beta-Ga$_{2}$O$_{3}$, Mo$_\text{Ga}$, 4i lattice site, nearest-neighbour shell of 4 O atoms, mean separation 1.85 Å / DD-RSH-CAM / zero phonon line (electron capture at charge +3) 3.21 eV / relaxation energy (electron capture at charge +3) 1.23 eV / mean phonon energy (electron capture at charge +3) 95 meV / lower bound on the Huang Rhys factor (electron capture at charge +3) 12.9 / classical barrier to nonradiative capture (electron capture at charge +3) 0.81 eV / emission peak if radiative (electron capture at charge +3) 1.99 eV
O vacancy in low-density a-InGaZnO$_{4}$ (density 4.75 g/cm³), number of atoms: 168, sample index: 5 / HISS (remark: a learned potential made the glass; not checked against measurements; the highest saddle's energy is only estimated; corrected for the glass's own relaxation) / long-range migration barrier from the deepest site (charge +2) 1.63 eV
amorphous InGaZnO_x (In/Ga/Zn molar ratio 1/1/2), O atom (bonded to 2 Ga and 1 Zn; 2.78 Å from the defect) at interstitial H (charge +1; as a hydroxyl; nearest metals Ga at 2.4 Å, Zn at 2.5 Å, Ga at 3.2 Å, In at 3.3 Å and In at 3.6 Å) / DFT-r2SCAN (remark: such values missed their lab check; a learned potential made the glass) / quadrupole coupling C_Q of ¹⁷O -4.56 MHz / field-gradient asymmetry η 0.49
monoclinic HfO2 in P21/c, C on O's site, charge +1, spin 1/2, on the O site with 3 Hf at a mean 2.08 Å, about C1 symmetry, nucleus: O with 3 Hf at 2.04 to 2.10 Å, 2.76 Å from the atom with the most spin / DFT-HSE06 (remark: the sign means little, as η is near 1) / quadrupole coupling eQVzz/h of ¹⁷O -0.88 MHz / field-gradient asymmetry η 0.90